Formula	Space group	Case	Method	Calculated band gap [eV]
Hf3Zr2S4Se6	Cm	-	sX-LDA	0.9
Ta4SiSe8	F-43m	(001) slab, 10.3 Å thick layer	r2SCAN+SOC	0.3
Mg3Au2Zn4	C2/m	(010) surface, 4.3 Å film	N12	0.0
CsMgTlF4	I4mm	-	HSE06 hybrid DFT	5.6
Ta2W3Mo2	R-3m	(0001) slab, 12.9 Å thick layer	HSE06 hybrid DFT	0.0
YZr2N3	P-3m1	-	HSE06 hybrid DFT	0.0
AlGeO3	P-31m	-	vdW-DF	3.5
BaAg2SnTe3Se	P1	-	HSE06 hybrid DFT	0.8
Ti2TaZn6	P6/mmm	-	HSEsol	0.0
ordered Cd0.2Zn0.8Te	Cm	(010) slab, 4.3 Å thick layer	sX-LDA	2.8
Pt2Se3S	P2/m	-	TM	0.3
Ti4NbGa3	I4/mcm	(101) surface, 4.5 Å film	PBEsol+DMFT	0.0